DFT results

barium tritelluride (BaTe3) in P-421m, (100) face, film thickness 11.9 Å; PET-MAD-S 1.6 (machine-learned potential); specific surface energy 0.3 J m⁻²